Zr2Ti2Te3Se5, sheet; PET-OMat-S (machine-learned potential); mixing enthalpy ΔH$_{mix}$ with respect to ZrTiSe$_{4}$ and ZrTiTe$_{4}$ in the same 2D structure: 8.030 meV/atom
Zr2Ti2Te7Se, sheet; r²SCAN (remark: doubtful: it includes the strain energy of another functional's geometry); mixing enthalpy ΔH$_{mix}$ with respect to ZrTiSe$_{4}$ and ZrTiTe$_{4}$ in the same 2D structure: 2.237 meV/atom